Calculated properties

When Sc2Mo3Si (P63/mmc, no. 194) is calculated with PBE, the net magnetic moment μ is 0.00 Bohr magnetons per atom. We ran r²SCAN+rVV10 on K2CrP2 (Ibam, no. 72) and found that its net magnetic moment μ is 0.00 Bohr magnetons per atom. We ran r2SCAN on Sr2Mg2Mn2Sn3 (I4mm) and found that its net magnetic moment μ is 0.00 Bohr magnetons per atom. When MnAl2Te4 (Amm2, no. 38) is calculated with r2SCAN, the net magnetic moment μ is 0.00 Bohr magnetons per atom. We ran r2SCAN on LaLuWO6 (P21, no. 4) and found that its net magnetic moment μ is 0.00 Bohr magnetons per atom. We ran r2SCAN on TlSrHfF7 (Cmcm, no. 63) and found that its net magnetic moment μ is 0.00 Bohr magnetons per atom. When trifluoroborane (BF3) (P3121, no. 152) is calculated with r²SCAN+D4, the net magnetic moment μ is 0.00 Bohr magnetons per atom. When KCr2O3 (R-3m) is calculated with r2SCAN, the net magnetic moment μ is 0.00 Bohr magnetons per atom. When RbAgUSe3 (Cmcm, no. 63) is calculated with PBE, the net magnetic moment μ is 0.00 Bohr magnetons per atom. We ran r2SCAN on LaNiAs (I41md, no. 109) and found that its net magnetic moment μ is 0.00 Bohr magnetons per atom. We ran HSEsol on lithium fluoroborate (LiBF4) (I-42m, no. 121) and found that its net magnetic moment μ is 0.00 Bohr magnetons per atom. We ran r2SCAN on LuCoH6 (R-3m, no. 166) and found that its net magnetic moment μ is 0.00 Bohr magnetons per atom.